Simulation summary

Crystal; Space group; Functional; Result
Mo3Nb4V; Pmmm; r2SCAN meta-GGA; maximum ρλ over the transport axes 13.6 ×10⁻¹⁶ Ω m²
AuBrCs2F8; Immm; r2SCAN shifted to the HSE06 gap; "index of refraction for a-polarized light (589 nm) 1.47; refractive index at 589 nm for light polarized along b 1.74; index of refraction for c-polarized light (589 nm) 1.75"
Ag2S3Si; P2_1/c; r2SCAN shifted to the HSE06 gap; "principal refractive index at 589 nm (axis inclined 4° to c) 2.48; refractive index at 589 nm for light polarized along b 2.53; n(589 nm) nearly ⊥ bc 2.54"
AuCuPdTi; I-4m2; r2SCAN meta-GGA; "elastic shear modulus 48.3 GPa; Young's modulus (Y) 132 GPa; Poisson's ratio 0.37; volumetric mass density 11.6 g/cm3; bulk modulus of elasticity 171 GPa; Ranganathan–Ostoja-Starzewski anisotropy index 1.4"
Cl6NaReTl; P-31c; r2SCAN+rVV10; ΔE to next VB (same spin) 0.00 eV
CuGa2Ir2; P4/mbm; r2SCAN meta-GGA; average volume per atom 14.5 Å³ per atom
F6NbTl; R-3; r2SCAN meta-GGA; "average Bader volume of Tl 32.2 Å3; average Bader volume of Nb 8.5 Å3; average Bader volume of F 17.5 Å3"
C5H8BrCuF2NO2; P2_1/m; r2SCAN+rVV10; "C11 66.6 GPa; C12 16.4 GPa; C13 18.8 GPa; C22 31.5 GPa; C23 7.6 GPa; C33 62.5 GPa"